First-principles data

an isolated pair of neutral Ga and Pd atoms, lowest electronic state found, relative to the separate atoms by scalar-relativistic CCSD(T) (remark: not checked against measurements) => interaction energy (1.3 Å apart) 36.45 eV, interaction energy (1.4 Å apart) 21.56 eV, interaction energy (1.5 Å apart) 12.19 eV, interaction energy (1.6 Å apart) 6.274 eV, interaction energy (1.8 Å apart) 0.243 eV, interaction energy (2 Å apart) -1.946 eV
an isolated pair of neutral O and Fe atoms, lowest electronic state found, relative to the separate atoms by scalar-relativistic Hartree-Fock (remark: not checked against measurements) => interaction energy (0.125 Å apart) 10144.4 eV, interaction energy (0.15 Å apart) 7355.6 eV, interaction energy (0.2 Å apart) 4182.8 eV, interaction energy (0.25 Å apart) 2582.6 eV, interaction energy (0.3 Å apart) 1709.9 eV, interaction energy (0.35 Å apart) 1192.9 eV
isolated neutral Al–Cs atom pair, lowest potential curve found, separated-atom asymptote set to zero by scalar-relativistic ωB97M-V (remark: not checked against measurements) => interaction energy (0.25 Å apart) 7568.6 eV, interaction energy (0.3 Å apart) 5047.4 eV, interaction energy (0.35 Å apart) 3480.5 eV, interaction energy (0.4 Å apart) 2451.3 eV, interaction energy (0.45 Å apart) 1778.5 eV, interaction energy (0.5 Å apart) 1327.9 eV
isolated neutral N–Kr atom pair, lowest potential curve found, separated-atom asymptote set to zero by scalar-relativistic PBE0 (remark: not checked against measurements) => interaction energy (0.9 Å apart) 74.34 eV, interaction energy (1 Å apart) 44.95 eV, interaction energy (1.1 Å apart) 27.37 eV, interaction energy (1.2 Å apart) 16.94 eV, interaction energy (1.3 Å apart) 10.77 eV, interaction energy (1.4 Å apart) 7.137 eV
isolated neutral C–Mg atom pair, lowest potential curve found, separated-atom asymptote set to zero by scalar-relativistic ωB97M-V (remark: not checked against measurements) => interaction energy (0.7 Å apart) 77.00 eV, interaction energy (0.8 Å apart) 49.77 eV, interaction energy (0.9 Å apart) 33.84 eV, interaction energy (1 Å apart) 23.74 eV, interaction energy (1.1 Å apart) 16.80 eV, interaction energy (1.2 Å apart) 11.75 eV
an isolated pair of neutral Sb and I atoms, lowest electronic state found, relative to the separate atoms by scalar-relativistic LDA (remark: not checked against measurements) => interaction energy (2.4 Å apart) -2.703 eV
an isolated pair of neutral Fe and Os atoms, lowest electronic state found, relative to the separate atoms by scalar-relativistic CCSD(T) (remark: not checked against measurements; lacks spin-orbit coupling, which matters here) => interaction energy (1 Å apart) 134.2 eV, interaction energy (1.1 Å apart) 79.14 eV, interaction energy (1.2 Å apart) 45.89 eV, interaction energy (1.3 Å apart) 26.15 eV
isolated neutral Zn–Cs atom pair, lowest potential curve found, separated-atom asymptote set to zero by scalar-relativistic LDA (remark: not checked against measurements) => interaction energy (1.3 Å apart) 50.73 eV, interaction energy (1.4 Å apart) 34.89 eV, interaction energy (1.5 Å apart) 24.27 eV, interaction energy (1.6 Å apart) 17.08 eV, interaction energy (1.8 Å apart) 8.796 eV, interaction energy (2 Å apart) 4.778 eV
isolated neutral Ta–Pt atom pair, lowest potential curve found, separated-atom asymptote set to zero by scalar-relativistic ωB97M-V (remark: not checked against measurements) => interaction energy (1 Å apart) 289.7 eV
isolated neutral O–La atom pair, lowest potential curve found, separated-atom asymptote set to zero by scalar-relativistic CCSD(T) (remark: not checked against measurements) => interaction energy (0.8 Å apart) 184.3 eV, interaction energy (0.9 Å apart) 107.4 eV, interaction energy (1 Å apart) 59.58 eV, interaction energy (1.1 Å apart) 31.09 eV, interaction energy (1.2 Å apart) 14.31 eV, interaction energy (1.3 Å apart) 4.469 eV
isolated neutral Mn–Cu atom pair, lowest potential curve found, separated-atom asymptote set to zero by scalar-relativistic PBE0 (remark: not checked against measurements) => interaction energy (0.6 Å apart) 606.2 eV, interaction energy (0.7 Å apart) 339.7 eV, interaction energy (0.8 Å apart) 201.8 eV, interaction energy (0.9 Å apart) 123.3 eV, interaction energy (1 Å apart) 76.55 eV, interaction energy (1.1 Å apart) 48.32 eV
isolated neutral Te–Hf atom pair, lowest potential curve found, separated-atom asymptote set to zero by scalar-relativistic Hartree-Fock (remark: not checked against measurements; lacks spin-orbit coupling, which matters here) => interaction energy (1.1 Å apart) 195.4 eV, interaction energy (1.2 Å apart) 131.1 eV, interaction energy (1.3 Å apart) 88.33 eV, interaction energy (1.4 Å apart) 60.21 eV, interaction energy (1.5 Å apart) 41.61 eV, interaction energy (1.6 Å apart) 28.30 eV
an isolated pair of neutral Sn and La atoms, lowest electronic state found, relative to the separate atoms by scalar-relativistic LDA (remark: not checked against measurements) => interaction energy (0.35 Å apart) 10049.9 eV, interaction energy (0.4 Å apart) 7004.1 eV, interaction energy (0.45 Å apart) 5007.4 eV, interaction energy (0.5 Å apart) 3670.5 eV, interaction energy (0.6 Å apart) 2013.2 eV, interaction energy (0.7 Å apart) 1192.6 eV
isolated neutral Mo–Mo atom pair, lowest potential curve found, separated-atom asymptote set to zero by scalar-relativistic CCSD(T) (remark: not checked against measurements; less sure, as one determinant describes the pair poorly) => interaction energy (1 Å apart) 178.1 eV, interaction energy (1.1 Å apart) 104.2 eV, interaction energy (1.2 Å apart) 60.04 eV, interaction energy (1.3 Å apart) 33.10 eV, interaction energy (1.4 Å apart) 16.67 eV, interaction energy (1.5 Å apart) 6.895 eV
isolated neutral N–Co atom pair, lowest potential curve found, separated-atom asymptote set to zero by scalar-relativistic Hartree-Fock (remark: not checked against measurements) => interaction energy (0.4 Å apart) 767.6 eV, interaction energy (0.45 Å apart) 551.4 eV, interaction energy (0.5 Å apart) 391.4 eV, interaction energy (0.6 Å apart) 198.1 eV, interaction energy (0.7 Å apart) 105.6 eV, interaction energy (0.8 Å apart) 59.85 eV
isolated neutral Ca–In atom pair, lowest potential curve found, separated-atom asymptote set to zero by scalar-relativistic Hartree-Fock (remark: not checked against measurements) => interaction energy (1.2 Å apart) 74.98 eV, interaction energy (1.3 Å apart) 52.77 eV, interaction energy (1.4 Å apart) 37.38 eV, interaction energy (1.5 Å apart) 26.71 eV, interaction energy (1.6 Å apart) 19.27 eV, interaction energy (1.8 Å apart) 10.31 eV